First-principles data

DFT (r2SCAN) predicts that Ba<sub>2</sub>Ga<sub>3</sub>Ge (Fmmm) has a density of electronic states at ε<sub>F</sub> of 0.33 per eV per atom.